Calculated properties

compound & space group & case & functional & remark & result \\
\hline
AgCNO & P2_1/m, no. 11 & nanosheet, 2 layers & rVV10 & - & ionization potential 7.43 eV \\
(11-20) CdHgTe5Zn3 surface & R3m, no. 160 & 8.8 Å film & HSE06 & - & electron affinity 3.57 eV \\
RhCo & I41/amd & (100) surface, 3.6 Å film & HSE06 & - & work function 4.52 eV \\
K2PdTe2 & Immm & (100) surface, 8.0 Å film & PET-OMat-S (machine-learned potential) & - & surface energy 0.51 J/m² \\
Fe5B2Si & I4/mcm & Be substituting for Si, 1 in 4 & r2SCAN & - & lattice constant a 5.529 Å; lattice constant c 10.18 Å; mean distance from the doped site to its 10 nearest neighbours 2.349 Å; change in volume per atom -1.265 % \\
CaNi4Si2 & I4/mcm, no. 140 & - & r2SCAN & - & volume 13.3 Å³ per atom \\
GaInMn2O6 & R3, no. 146 & - & HSE06 & - & theoretical gap between filled and empty levels 1.417 eV; largest spin moment on one atom 4.255 μB \\
ordered ScSe0.25S0.75 & Cmmm, no. 65 & Br(S) (site 1 of 2), 1 in 12 & LDA & - & density of states within about 0.4 eV of the Fermi level 0.562 states/eV per atom \\
Ge2Ni2Zr & I4/mmm, no. 139 & Zn(Ge), 1 in 10 & PBEsol & - & density of states within about 0.4 eV of the Fermi level 0.698 states/eV per atom \\
LuGe2TaO8 & I-4 & neutral Ge vacancy (site 2 of 2), 24-atom cell & PBEsol & - & net spin moment of the cell 4 μB; largest spin moment on one atom 0.611 μB \\
Ir5CuAl4 & P4/mmm & (110) surface, 4.2 Å film & r2SCAN+rVV10 & doubtful: it includes the strain energy of another functional's geometry & surface energy 2.68 J/m² \\
SrScSb & P4/nmm & (100) surface, 11.3 Å film & WC & - & work function 2.36 eV \\
Al2As5GaIn2 & C2, no. 5 & - & PBEsol & - & volume 24.8 Å³ per atom \\
zircon-type LuVO4 & I41/amd & Yb substituting for Lu, 1 in 6 & r2SCAN & doubtful & substitution energy 1.35 eV \\
(001) NaCl-type GdP surface & - & 11.3 Å film & LDA (VWN) & doubtful: it includes the strain energy of another functional's geometry & surface energy 0.94 J/m² \\
Co4CuFeSe8 & I-4m2, no. 119 & neutral Vac(Se) (next to 3 Co and 1 Cu), 28-atom cell & HSE06 & not the ground state; doubtful & net spin moment of the cell 6 μB; largest spin moment on one atom 3.554 μB \\
BiSb3Y4 & I4/mmm, no. 139 & - & r2SCAN & - & volume 30.4 Å³ per atom \\
AgAl6Ca & P4/mmm, no. 123 & - & r2SCAN & - & lattice constant a 4.257 Å; lattice constant c 8.775 Å \\
(100) AsIrTe surface & Pmn2_1, no. 31 & 5.9 Å film & LDA & doubtful: it includes the strain energy of another functional's geometry & surface energy 1.57 J/m² \\
(11-20) GaInPSb surface & P3m1, no. 156 & 4.2 Å film & r2SCAN & - & mean distance to the nearest neighbour 2.431 Å; distance between the film's outermost nuclei 3.220 Å; shortest distance between two atoms 2.292 Å \\
purple gold (Al2Au) & - & Mg(Al), 3.12% Mg & PBEsol & doubtful & density of states within about 0.4 eV of the Fermi level 0.344 states/eV per atom \\
calcite-type BO3Ti & R-3c, no. 167 & neutral Vac(O), 40-atom cell, from the pure elements & PBEsol & - & defect formation energy 6.31 eV \\
Hf2Ir & Fd-3m, no. 227 & Ti(Hf) (6-fold site), 1 in 16 & r2SCAN & - & lattice constant a 12.29 Å; mean distance from the doped site to its 6 nearest neighbours 2.687 Å; change in volume per atom -1.505 % \\
Se3Sn6Te2 & C2, no. 5 & - & PBEsol & doubtful: the cell and its end members may not have kept one structure & energy of mixing from Sn6Se5 and Sn6Te5 in the C2/m structure 4.015 meV/atom \\